Calculations on ordered Hg0.2Zn0.8Se0.2Te0.8 [R3m] with r2SCAN meta-GGA (remark: without LO-TO splitting) yield a highest Γ-point phonon frequency of 218 cm-1.
With HSE12, we obtain for Ti3Ga5 [Pmmm] (remark: without LO-TO splitting) a highest Γ-point phonon frequency of 325 cm-1.
With DFT (PBEsol), we obtain for ZnBr3 [C2] (remark: without LO-TO splitting) a highest Γ-point phonon frequency of 224 cm-1.
With DFT (PBEsol), we obtain for Y2PdCuAl4 [Amm2] (remark: without LO-TO splitting) a highest Γ-point phonon frequency of 361 cm-1.
Calculations on YTeBr [Pmmn] (-1% (001) biaxial strain) with HSE06+D3 (remark: without LO-TO splitting) yield a highest Γ-point phonon frequency of 203 cm-1.
Calculations on TiAu2Cu [P4/mmm] with PET-OMat-S (machine-learned potential) (remark: without LO-TO splitting) yield a highest Γ-point phonon frequency of 201 cm-1.
With HSE06 hybrid DFT, we obtain for ordered Cd0.6Zn0.4Se0.8Te0.2 [Cm] (P = 6 GPa) (remark: without LO-TO splitting) a highest Γ-point phonon frequency of 249 cm-1.
Calculations on CsAlBiH [P3m1] with DFT (PBEsol) (remark: without LO-TO splitting) yield a highest Γ-point phonon frequency of 1583 cm-1.
Calculations on TiCoPtGa [I-4m2] (P = 4 GPa) with PET-OMat-S (machine-learned potential) (remark: without LO-TO splitting) yield a highest Γ-point phonon frequency of 276 cm-1.
With PBEsol0, we obtain for BaCdO2 [P3_121] (remark: without LO-TO splitting) a highest Γ-point phonon frequency of 576 cm-1.
With DFT (PBEsol), we obtain for Cu2Si [Immm] (remark: without LO-TO splitting) a highest Γ-point phonon frequency of 293 cm-1.
Calculations on Mg2Zn2OTe3 [Cm] with DFT (PBEsol) (remark: without LO-TO splitting) yield a highest Γ-point phonon frequency of 590 cm-1.
Calculations on Cs3SO4H [P-43m] with r2SCAN meta-GGA (remark: without LO-TO splitting) yield a highest Γ-point phonon frequency of 1076 cm-1.
Calculations on CaZrIr2Al [I-4m2] with SOGGA11 (remark: without LO-TO splitting) yield a highest Γ-point phonon frequency of 306 cm-1.
With EAM (force field), we obtain for CoNi5 [P-62m] (remark: without LO-TO splitting) a highest Γ-point phonon frequency of 311 cm-1.
Calculations on Al4NAs2P [P3m1] with GFN1-xTB (tight binding) (remark: without LO-TO splitting) yield a highest Γ-point phonon frequency of 567 cm-1.